DFT results

Within DFT-r2SCAN, Mg3CaSi4O12 (C2) is found to have a gap slope with pressure of 55.8 meV/GPa, a calculated gap slope with log volume of -5.28 eV, a calculated least direct gap slope with log volume of -5.69 eV and a hydrostatic bulk modulus of 94.6 GPa. Cu2Sr3O4Cl2 (I4/mmm) was studied in DFT-r2SCAN, where its gap slope with pressure equals 2.1 meV/GPa, its calculated gap slope with log volume equals -0.12 eV, its calculated least direct gap slope with log volume equals -0.75 eV, its log moment slope with log volume equals 0.10 and its hydrostatic bulk modulus equals 59.0 GPa.